tetragonal Ca₂PdH₄ [#139], gap: own, wavelength: 589, thickness: 500 by r²SCAN with independent particles and HSEsol's gap, at long wavelengths -> zero-frequency IPA refractive index n(0) 3.305, long-wavelength birefringence in the independent-particle approximation 1.356
monoclinic Sr(IO₃)₂·H₂O [#14], gap: HSE06, wavelength: 589, thickness: 500 by r²SCAN with independent particles and HSE06's gap, at long wavelengths -> zero-frequency IPA refractive index n(0) 1.81, long-wavelength birefringence in the independent-particle approximation 0.073
orthorhombic NdGaO₃, gap: HSE06, wavelength: 589, thickness: 500 by r²SCAN with independent particles and HSE06's gap, at long wavelengths -> zero-frequency IPA refractive index n(0) 2.03, long-wavelength birefringence in the independent-particle approximation 0.033
α-Li₃BN₂, gap: HSE06, wavelength: 589, thickness: 500 by r²SCAN with independent particles and HSE06's gap, at long wavelengths -> zero-frequency IPA refractive index n(0) 1.92, long-wavelength birefringence in the independent-particle approximation 0.112
SrCd3O4 [Cmmm], gap: HSE06, wavelength: 589, thickness: 500 by r²SCAN with independent particles and HSE06's gap, at long wavelengths -> zero-frequency IPA refractive index n(0) 2.167, long-wavelength birefringence in the independent-particle approximation 0.014
Mg3HgSe4 [P-43m], gap: HSE06, wavelength: 589, thickness: 500 by r²SCAN+rVV10 with independent particles and HSE06's gap, at long wavelengths -> zero-frequency IPA refractive index n(0) 2.30, long-wavelength birefringence in the independent-particle approximation 0.000
orthorhombic TbCrGeO₅ [#55], gap: own, wavelength: 589, thickness: 500 by r²SCAN+U with independent particles and r²SCAN+U's gap, at long wavelengths -> zero-frequency IPA refractive index n(0) 2.087, long-wavelength birefringence in the independent-particle approximation 0.071
orthorhombic Ga₂SiTe [#33], gap: HSE06, wavelength: 2000, thickness: 500 by r²SCAN with independent particles and HSE06's gap, at long wavelengths -> zero-frequency IPA refractive index n(0) 3.346, long-wavelength birefringence in the independent-particle approximation 0.071
ThTa2O7 [C2/m], gap: G0W0, wavelength: 589, thickness: 500 by r²SCAN with independent particles and G0W0's gap, at long wavelengths -> zero-frequency IPA refractive index n(0) 2.114, long-wavelength birefringence in the independent-particle approximation 0.091
tetragonal ordered MgTe₀.₈S₀.₂ [#119], gap: G0W0, wavelength: 589, thickness: 500 by r²SCAN with independent particles and G0W0's gap, at long wavelengths -> zero-frequency IPA refractive index n(0) 2.12, long-wavelength birefringence in the independent-particle approximation 0.019
tetragonal CdBe₄Te₅ [#82], gap: HSE06, wavelength: 589, thickness: 500 by r²SCAN with independent particles and HSE06's gap, at long wavelengths -> zero-frequency IPA refractive index n(0) 2.652, long-wavelength birefringence in the independent-particle approximation 0.013
zircon-type LuVO4 [I41/amd], gap: HSE06, wavelength: 589, thickness: 500 by r²SCAN with independent particles and HSE06's gap, at long wavelengths -> zero-frequency IPA refractive index n(0) 2.07, long-wavelength birefringence in the independent-particle approximation 0.159
Cu5V2O10 [P21/c], gap: HSE06, wavelength: 589, thickness: 30 by r²SCAN+U with independent particles and HSE06's gap, at long wavelengths -> zero-frequency IPA refractive index n(0) 2.23, long-wavelength birefringence in the independent-particle approximation 0.125
baddeleyite-type TaON, gap: HSE06, wavelength: 450, thickness: 500 by r²SCAN+rVV10 with independent particles and HSE06's gap, at long wavelengths -> zero-frequency IPA refractive index n(0) 2.68, long-wavelength birefringence in the independent-particle approximation 0.200
orthorhombic K₂ZnO₂ [#72], gap: HSE06, wavelength: 589, thickness: 500 by r²SCAN with independent particles and HSE06's gap, at long wavelengths -> zero-frequency IPA refractive index n(0) 1.73, long-wavelength birefringence in the independent-particle approximation 0.064
CrVO4-type TiPO₄ [#63], gap: HSE06, wavelength: 193, thickness: 500 by r²SCAN+U with independent particles and HSE06's gap, at long wavelengths -> zero-frequency IPA refractive index n(0) 1.81, long-wavelength birefringence in the independent-particle approximation 0.124
monoclinic Sr₂Ti₃O₈ [#12], gap: HSE06, wavelength: 589, thickness: 500 by r²SCAN with independent particles and HSE06's gap, at long wavelengths -> zero-frequency IPA refractive index n(0) 2.03, long-wavelength birefringence in the independent-particle approximation 0.123
rhombohedral NaLuO₂ [#166], gap: own, wavelength: 589, thickness: 500 by r²SCAN with independent particles and r²SCANh's gap, at long wavelengths -> zero-frequency IPA refractive index n(0) 1.84, long-wavelength birefringence in the independent-particle approximation 0.091
orthorhombic La₂Fe₂Se₅ [#36], gap: own, wavelength: 589, thickness: 500 by r²SCAN with independent particles and r²SCAN's gap, at long wavelengths -> zero-frequency IPA refractive index n(0) 3.815, long-wavelength birefringence in the independent-particle approximation 1.190
monoclinic Sb₂AsS₂ [#12], gap: HSE06, wavelength: 589, thickness: 500 by r²SCAN+rVV10 with independent particles and HSE06's gap, at long wavelengths -> zero-frequency IPA refractive index n(0) 3.79, long-wavelength birefringence in the independent-particle approximation 0.306
tetragonal Cd₂GeSiP₄ [#82], gap: HSE06, wavelength: 589, thickness: 500 by r²SCAN with independent particles and HSE06's gap, at long wavelengths -> zero-frequency IPA refractive index n(0) 3.11, long-wavelength birefringence in the independent-particle approximation 0.011
Li2SrGeTe4 [I-42m], gap: HSE06, wavelength: 589, thickness: 500 by r²SCAN with independent particles and HSE06's gap, at long wavelengths -> zero-frequency IPA refractive index n(0) 2.62, long-wavelength birefringence in the independent-particle approximation 0.086
Hg2GeSe4 [I-4], gap: own, wavelength: 589, thickness: 500 by r²SCAN with independent particles and r²SCANh's gap, at long wavelengths -> zero-frequency IPA refractive index n(0) 2.927, long-wavelength birefringence in the independent-particle approximation 0.076
Sr2MgWO6 [I4/m], gap: HSE06, wavelength: 589, thickness: 500 by r²SCAN with independent particles and HSE06's gap, at long wavelengths -> zero-frequency IPA refractive index n(0) 2.04, long-wavelength birefringence in the independent-particle approximation 0.007